amorphous InGaZnO4, O atom (bonded to 2 In and 1 Zn; 3.25 Å from the defect) at an O vacancy (charge 0; the missing O was bonded to 2 In, 1 Ga and 1 Zn; nearest metals Ga at 1.4 Å, In at 2.0 Å, Zn at 2.5 Å, In at 2.7 Å and Zn at 3.2 Å) by r2SCAN (remark: not checked against measurements; a learned potential made the glass; with the core hole its sign may differ) → O 1s BE shift (initial state only) vs. mean O BE of the defect-free film -0.27 eV, initial-state contribution to the O 1s binding energy shift, referenced to the same atom with no defect present 0.02 eV